First-principles data

La(Ba) in double perovskite barium indium tantalate was studied in r2SCAN with HSE06 band edges (remark: further charges may be stable), where its number of unpaired electrons (q = +1) equals 0.00 and its number of unpaired electrons (q = 0) equals 1. A self-trapped hole (STH) in monoclinic Y4BaSi5O17 [P21/m] was studied in r²SCAN, where its E_trap equals 1.13 eV, its level position above the VBM equals 2.53 eV and its energy cost of the lattice distortion equals 1.40 eV. The (311) surface plane of cubic WN2 (tungsten dinitride) [Fd-3m] (terminated by half a plane of N, with W beneath) was studied in r²SCAN, where its E_vac − E_F equals 5.30 eV. Within r²SCAN, a neutral La vacancy in LaCrSe3 [Pnma] (La-rich) is found to have an unrelaxed E_form of 6.40 eV. Within r2SCAN with HSE06 band edges, O(N) in tetragonal TiMg3SrN4 [I41/a] (site (0.08, 0.08, 0.94), multiplicity 16, Wyckoff letter f) (remark: further charges may be stable) is found to have a number of unpaired electrons (q = +1) of 0.00 and a number of unpaired electrons (q = 0) of 1. Within PBE0, the Si(B)-S(N) associate in cubic BN (boron nitride) [F-43m] is found to have a double donor level (2+/1+) above E_v of 4.62 eV and a donor level (1+/0) above E_v of 5.05 eV. Va(Cd) in tetragonal BeCdS2 [I-42d] was studied in r2SCAN with HSE06 band edges (remark: further charges may be stable), where its ZPL (e⁻ capture at q = -1) equals 2.11 eV, its structural relaxation energy after a defect of charge -1 captures an electron equals 0.50 eV, its average phonon energy ⟨ħω⟩ for electron trapping at a defect of charge -1 equals 46 meV, its lower-bound Huang-Rhys factor for capture of an electron by the defect with charge -1 equals 11.0, its classical electron capture barrier for charge state -1 equals 1.29 eV and its free-to-bound emission peak (radiative electron capture, initial q = -1) equals 1.61 eV. Within HSE06, the (110) surface of Na2Mg2FeH8 [Pbam] (ending in H over 2 Na, from the bulk band edges) is found to have a valence band maximum below the vacuum level of 4.50 eV. F(O) in orthorhombic MgBaO2 [Cmcm] (Wyckoff 4c, x = 0, y = 0.69, z = 0.25) was studied in HSE06, where its donor level (1+/0) above E_v equals 4.65 eV and its donor level (1+/0) below E_c equals 0.03 eV. Within r²SCAN, the (010) surface of TmAu3 [Pmmn] (ending in half a plane of Au over TmAu) is found to have an E_vac − E_F of 4.40 eV. Va(Ti) in orthorhombic Ti2CaO5 [Pbam] (Wyckoff position 4e (0, 0, 0.24), at the chemical potential limit most favorable to the defect) was studied in r2SCAN with HSE06 band edges (remark: further charges may be stable), where its defect formation energy at the valence band maximum (q = -2) equals 9.50 eV, its defect formation energy at the valence band maximum (q = -3) equals 11.48 eV and its defect formation energy at the valence band maximum (q = -4) equals 13.40 eV. The (110) surface plane of K-phase YSiO2N [C2/c] (N-terminated, with Si beneath, from the bulk band edges) was studied in HSE06, where its electron affinity (EA) equals 0.88 eV. Neutral Va(Mg) in orthorhombic AuMg2Sr [Cmcm] (under magnesium-rich conditions) was studied in r²SCAN, where its E_f equals 1.19 eV. monoclinic Mn2CdBr6 [C2/m] was studied in r2SCAN+U+rVV10, where its exfoliation energy per unit area equals 12.5 meV/Å², its exfoliation energy E_exf equals 55 meV per atom, its monolayer ionization potential equals 6.96 eV and its monolayer electron affinity equals 3.27 eV. The (001) surface plane of monoclinic MgSiAsP [Cc] (terminated by half a plane of AsP, with MgSi beneath, from the bulk band edges) was studied in r²SCAN, where its electron affinity (EA) equals 4.19 eV. Within r2SCAN+rVV10, VTe2 [R3m] is found to have an exfoliation energy per unit area of 21.7 meV/Å², an exfoliation energy E_exf of 82 meV per atom and a monolayer ionization potential of 5.32 eV. Within r2SCAN with HSE06 band edges, Cd(Ag) in tetragonal GaCd2AgS4 [I-42m] is found to have a donor level (1+/0) above E_v of 2.07 eV and a donor level (1+/0) below E_c of 0.03 eV. Within r²SCAN, the (001) surface of high-pressure clinoenstatite (MgSiO3) [C2/c] (ending in O over 2 O) is found to have a surface relaxation Δz of the outer O atoms (relative to the slab center, outward positive) of -0.19 Å. Within r²SCAN, the (10-11) surface plane of hexagonal ErSi2 (erbium disilicide) [P6/mmm] (Si-terminated, with Er beneath) is found to have an E_vac − E_F of 4.13 eV. The Va(Sn)-F(O) associate in tetragonal rutile tin dioxide was studied in PBE0 (remark: the host may rearrange around F_O–v_Sn(+1); the host may rearrange around F_O–v_Sn(0); F_O–v_Sn can rearrange into a lower defect), where its donor level (1+/0) above E_v equals 1.92 eV. Va(Al) in chalcopyrite In0.5Al0.5As [I-42d] was studied in r2SCAN+rVV10 with HSE06 band edges (remark: further charges may be stable), where its ZPL (e⁻ capture at q = -1) equals 1.06 eV, its structural relaxation energy after a defect of charge -1 captures an electron equals 0.13 eV, its average phonon energy ⟨ħω⟩ for electron trapping at a defect of charge -1 equals 25 meV, its lower-bound Huang-Rhys factor for capture of an electron by the defect with charge -1 equals 5.3, its classical electron capture barrier for charge state -1 equals 1.66 eV and its free-to-bound emission peak (radiative electron capture, initial q = -1) equals 0.93 eV. The (20-1) surface plane of monoclinic FeSc2Ge2 [C2/m] (Sc-terminated, with Ge beneath) was studied in r²SCAN, where its surface energy per unit area equals 1.08 J/m2. Within DD-RSH-CAM, interstitial H in orthorhombic BeSiN2 [Pna21] is found to have a transition level (1+/1-) above E_v of 4.59 eV and a transition level (1+/1-) below E_c of 2.92 eV. Within HSE06, the Sr(Hf)-F(O) associate in baddeleyite-type hafnia (remark: the host may rearrange around F_O–Sr_Hf(+1); the host may rearrange around Sr_Hf(0)) is found to have an E_b for F(O)^{•} + Sr(Hf)^{×} → (F(O)-Sr(Hf))^{•} (positive if bound) of 0.66 eV.